{"formula": "tetragonal Ti2RhAl8", "sg": "P4/mmm", "xc": "GGA-PBEsol", "ΔHf [eV per atom]": -0.5}
{"formula": "MgHfZnGa", "sg": "Pmmm", "case": "+0.75% biaxial strain in the (010) plane", "xc": "r²SCAN+SOC", "mean atomic volume [A^3/atom]": 17}
{"formula": "monoclinic Y2Ag2Se3S", "sg": "Cm", "case": "at 2 GPa", "xc": "GAM", "mean atomic volume [A^3/atom]": 26}
{"formula": "tetragonal Mg6AuZn", "sg": "I4/mmm", "xc": "PET-OMat-S (machine-learned potential)", "bulk elastic modulus [GPa]": 43}
{"formula": "Zr6NiGa2", "sg": "P-62m", "case": "at 4 GPa", "xc": "r²SCAN", "lowest zone-center optical phonon frequency (negative if imaginary) [cm⁻¹]": 110.3}
{"formula": "cubic HfIrAuIn", "sg": "F-43m", "xc": "HSE06", "ΔHf [eV per atom]": -0.5}
{"formula": "CaY2Zn2Au", "sg": "I4mm", "xc": "MACE-MPA-0 (machine-learned potential)", "G_Hill [GPa]": 27.55, "VRH Young's modulus [GPa]": 69.55, "c11 [GPa]": 90.84, "c12 [GPa]": 23.96, "c13 [GPa]": 32.10, "c33 [GPa]": 81.23}
{"formula": "trigonal Cd2Hg3Zn3Se8", "sg": "P3m1", "xc": "r²SCAN", "ΔHf [eV per atom]": -0.6}
{"formula": "monoclinic Hf2GeS4Se2", "sg": "Cm", "case": "on the lattice of Hf2ZrS4Se2", "xc": "DD-r²SCANH+SOC", "computed VBM–CBM gap [eV]": 1.0}
{"formula": "trigonal SrNi2Sb2", "sg": "P-3m1", "xc": "r²SCAN", "remark": "without LO-TO splitting", "highest optical phonon frequency at Γ [cm⁻¹]": 223}
{"formula": "monoclinic indium(II) selenide (InSe)", "sg": "C2/m", "case": "-0.75% biaxial strain in the (100) plane", "xc": "r²SCAN+D3(BJ)", "remark": "doubtful: it relaxed to a cell whose proportions differ from the given one's by over 8%", "elastic strain energy [meV atom⁻¹]": 0.526, "average of the two in-plane principal stresses (tension taken as positive) [GPa]": -0.425}
{"formula": "tetragonal HgBe4S5", "sg": "I-4m2", "xc": "r²SCAN", "remark": "doubtful", "orientationally averaged effective hole mass (harmonic average) [m0]": 0.669}
{"formula": "VSe2", "sg": "R-3m", "case": "on the lattice of TaSe2", "xc": "rVV10", "net magnetic moment μ [μ_B/atom]": 0.3}
{"formula": "cubic MoMn2Al", "sg": "Fm-3m", "case": "-3% biaxial strain in the (001) plane", "xc": "r²SCAN", "remark": "doubtful", "net magnetic moment μ [μ_B/atom]": 1.3}
{"formula": "Cd4S3Se", "sg": "I4/mmm", "case": "-2% uniaxial strain along [100]", "xc": "MACE-MPA-0 (machine-learned potential)", "elastic strain energy [meV atom⁻¹]": 2.407, "uniaxial normal stress (compression negative) [GPa]": -1.809}
{"formula": "orthorhombic SnZn3Se2Te2", "sg": "Amm2", "xc": "r²SCAN", "computed VBM–CBM gap [eV]": 0.8}